Task: estimate the HSE06 hybrid DFT result for Rb4Pd3Ni3S8 (C2) (-1% (001) biaxial strain).
Answer: calculated lowest direct bandgap 2.447 eV